First-principles data

## P at the Σ5 (310)[001] symmetric tilt grain boundary in bcc W, interstitial, 3.15 solute atoms per nm²
r²SCAN + Landauer transport results
remark: this method missed its lab check on pure metals' clean boundaries; the solute changed the boundary's structure; may not be converged
specific resistance added to the clean boundary's: 0.040 fΩ m²
specific resistance: 1.17 fΩ m²
mean electron reflection probability: 50.5 %
Landauer conductance per area: 0.4310 ×10¹⁵ S/m²

## symmetric Σ7 (321)[-111] tilt grain boundary in RuAl (CsCl structure) decorated with Ti on Ru sites, 3.0 solute atoms per nm²
r²SCAN + Landauer transport results
remark: this method missed its lab check on pure metals' clean boundaries; the solute changed the boundary's structure; may not be converged
specific resistance added to the clean boundary's: 0.36 fΩ m²
specific resistance: 1.48 fΩ m²
mean electron reflection probability: 66.9 %
Landauer conductance per area: 0.4530 ×10¹⁵ S/m²

## Ru solute at the Σ17(410)[001] STGB in fcc Cu, substituting for Cu, 1.26 solute atoms per nm²
PBEsol + Landauer transport results
remark: the same calculation in r2SCAN missed its lab check on pure metals' clean boundaries; what a magnetic solute adds depends strongly on the functional; the functionals differ on the solute's moment; may not be converged; its magnetic state is unsure
specific resistance added to the clean boundary's: 0.174 fΩ m²
specific resistance: 0.302 fΩ m²
mean electron reflection probability: 25.6 %
Landauer conductance per area: 0.8475 ×10¹⁵ S/m²

## P_Co substitutional defect at the Σ9 (221)/[1-10] symmetric tilt GB in fluorite CoSi<sub>2</sub>, 2.36 solute atoms per nm²
LAK + Landauer transport results
remark: the same calculation in r2SCAN missed its lab check on pure metals' clean boundaries; the solute hardly binds there; the solute's site lies off the boundary plane; may not be converged
specific resistance added to the clean boundary's: 0.020 fΩ m²
specific resistance: 2.08 fΩ m²
mean electron reflection probability: 62.6 %
Landauer conductance per area: 0.3015 ×10¹⁵ S/m²

## Mg-doped Σ11(113)[1-10] symmetric tilt grain boundary in bcc Mo, substituting for Mo, 1.01 solute atoms per nm²
LAK + Landauer transport results
remark: the same calculation in r2SCAN missed its lab check on pure metals' clean boundaries; may not be converged; the boundary changed form in its last relaxation
specific resistance added to the clean boundary's: 0.024 fΩ m²
specific resistance: 0.934 fΩ m²
mean electron reflection probability: 52.3 %
Landauer conductance per area: 0.5601 ×10¹⁵ S/m²

## S at the symmetric (11-23)[1-100] tilt GB in Ru (hcp), substituting for Ru, 3.63 solute atoms per nm²
r²SCAN + Landauer transport results
remark: this method missed its lab check on pure metals' clean boundaries; the solute changed the boundary's structure; may not be converged
specific resistance added to the clean boundary's: 0.228 fΩ m²
specific resistance: 0.878 fΩ m²
mean electron reflection probability: 60.4 %
Landauer conductance per area: 0.6888 ×10¹⁵ S/m²

## W-doped Σ9 (221)[1-10] symmetric tilt grain boundary in fcc Rh, substituting for Rh, 1.15 solute atoms per nm²
LAK + Landauer transport results
remark: the same calculation in r2SCAN missed its lab check on pure metals' clean boundaries; may not be converged
specific resistance added to the clean boundary's: 0.047 fΩ m²
specific resistance: 0.443 fΩ m²
mean electron reflection probability: 50.2 %
Landauer conductance per area: 1.132 ×10¹⁵ S/m²